Calculated properties

awaruite (FeNi₃), under uniaxial strain of -3% in the [110] direction; PBEsol; minimum optical phonon frequency ω_min at the Γ point (imaginary modes negative): 203.5 1/cm